DFT results

Nb (niobium metal) (Im$\bar{3}$m, #229), interstitial Cu diffusion by PBEsol on r²SCAN geometries (remark: not checked against measurements) -> solution energy at the highest saddle (against bulk Cu) 3.09 eV
diamond cubic Si (Fd-3m), B on Si's site next to Te on Si's site, in its lowest form at each charge by DD-r²SCAN -> relaxation volume (charge 0) -4.5 Å³, slope of the formation energy with tensile biaxial strain in the (001) plane (charge 0) 35 meV/%, slope of the formation energy with tensile strain under uniaxial stress along [110] (charge 0, minimum over orientations) 10 meV/%, slope of the formation energy with tensile strain under uniaxial stress along [110] (charge 0, maximum over orientations) 24 meV/%
InGaZnO$_4$ (IGZO) (P2/m, #10), vacancy–Sn complex (VGa–SnGa), row-wise ordering of Ga and Zn, pseudo-C1 defect with charge q = -1 and electron spin S = 1/2 by PBEsol on HSE06 geometries (remark: this charge is never the stable one) -> net spin on all the Ga atoms -0.01 electrons, net spin on all the In atoms 0.00 electrons, net spin on all the O atoms 0.92 electrons, net spin on all the Sn atoms 0.00 electrons, net spin on all the Zn atoms 0.09 electrons
the gas-phase reaction YH3 + NH3 → YH2(NH2) + H2 by PBE0-D3(BJ) (remark: not checked against measurements; the reactants first form a complex; the barrier from the reactants' complex may be much higher) -> activation enthalpy at 298 K (one step, from separated reactants) -87.6 kJ/mol, activation entropy at 298 K and 1 bar (one step, from separated reactants) -140 J/(mol K)
an adlayer of atomic H on Al/Rh-terminated RhAl(110), 1.01 nm² cell by rev-vdW-DF2 -> work function (15.8 per nm²) 4.32 eV, mean Bader charge per adsorbate (15.8 per nm²) -0.31 e, work function (17.8 per nm²) 4.52 eV, mean Bader charge per adsorbate (17.8 per nm²) -0.30 e, work function (21.8 per nm²) 4.94 eV, mean Bader charge per adsorbate (21.8 per nm²) -0.31 e
missing O atom near the interface of amorphous Al$_2$O$_3$ with amorphous InGaZnO$_4$, 1.5 angstroms inside the InGaZnO$_4$ (amorphous) from interface 1 by TASK (remark: one site in one model; a metastable level in HSE06; the glass itself may hold the carrier; the carrier is trapped on other atoms nearby; the same calculation in HSE06 missed its lab check) -> transition level above valence band of amorphous InGaZnO4 (+1/0) 1.93 eV
reaction POCl(g) → PCl(g) + O(g) by r²SCAN-D4//ωB97X-D3(BJ) (remark: not checked against measurements) -> bond dissociation energy at 0 K 6.42 eV
non-crystalline Ga-Zn oxide of metal composition Ga:Zn = 1:2, Ga atom (neighbours O at 1.84, 1.84, 1.87 and 1.88 Å; nearest metal Ga at 3.02 Å; 2.66 Å from the defect) at interstitial H (charge 0; as H on metal; nearest metals Zn at 1.8 Å, Zn at 2.3 Å, Zn at 2.4 Å, Ga at 2.7 Å and Ga at 2.8 Å) by HSE06 on r²SCAN geometries (remark: a learned potential made the glass; the structure isn't a minimum in HSE06; this method's Ga and In couplings were 30 to 70% too small in two measured radicals; the isotropic part lacks core polarization; this form is never the stable one in HSE06) -> isotropic ⁶⁹Ga hyperfine coupling -39.0 MHz, principal ⁶⁹Ga hyperfine value (smallest in size) -37.9 MHz, principal ⁶⁹Ga hyperfine value (middle in size) -38.6 MHz, principal ⁶⁹Ga hyperfine value (largest in size) -40.5 MHz